r²SCAN run on La6ScMg5 (Cmmm) finished: L* value = 81, a* = 4, CIE 1976 b* coordinate = 0.00, chroma (C*ab) = 4
r²SCAN run on LaPtAuIn (F-43m) finished: L* value = 78, a* = 11, CIE 1976 b* coordinate = 21, chroma (C*ab) = 23
r²SCAN run on Sr3Ag2Au9 (Immm) finished: L* value = 80, a* = 3, CIE 1976 b* coordinate = 11, chroma (C*ab) = 12
r²SCAN run on Mg2Ir2Ge3 (C2/m) finished: L* value = 72, a* = 2, CIE 1976 b* coordinate = 2, chroma (C*ab) = 3
r2SCAN+U run on CuNiO2 (P63/mmc) finished: L* value = 53, a* = 16, CIE 1976 b* coordinate = 30, chroma (C*ab) = 34
r²SCAN run on Ni2CuGa2 (P4/mbm) finished: L* value = 79, a* = -4, CIE 1976 b* coordinate = 0.00, chroma (C*ab) = 4
r²SCAN run on Sr2PdGa10 (I4/mmm) finished: L* value = 81, a* = -1, CIE 1976 b* coordinate = 0.00, chroma (C*ab) = 1
r²SCAN run on Hf2Cu3Ga4 (Cmce) finished: L* value = 78, a* = 2, CIE 1976 b* coordinate = 6, chroma (C*ab) = 6
r²SCAN run on Sc3MgPt2 (Pmc21) finished: L* value = 75, a* = 2, CIE 1976 b* coordinate = 9, chroma (C*ab) = 9
r²SCAN run on HfMoGe (Pnma) finished: L* value = 77, a* = -1, CIE 1976 b* coordinate = 2, chroma (C*ab) = 2
r²SCAN run on TmRu3B2 (P6/mmm) finished: L* value = 75, a* = 10, CIE 1976 b* coordinate = 4, chroma (C*ab) = 11
r²SCAN run on NiRh3Zn4 (P4/mmm) finished: L* value = 78, a* = 1, CIE 1976 b* coordinate = 1, chroma (C*ab) = 2